Computed values

Ag10AlCd (space group C2/m) by GGA-PBEsol => density of states within about 0.4 eV of the Fermi level 0.278 states/eV per atom